When a Sr dopant on a La site next to a vacant Al site in rhombohedral perovskite AlLaO₃ is calculated with HSE06 (remark: the host may rearrange around Sr_La–v_Al(+1); a lower state of Sr_La–v_Al(+1) may be missing; the host may rearrange around v_Al(+2); a lower state of v_Al(+2) may be missing; a level of Sr_La–v_Al may be missing), the association energy (positive if bound) for EF at the VBM is 0.83 eV.